Simulation summary

According to DFT (PBEsol), tetragonal Ga$_5$Al$_2$Sb$_7$ (space group I-4m2) (uniaxial strain ε = +2.4% along [001]) has a V/N of 29.0 Å^3/atom.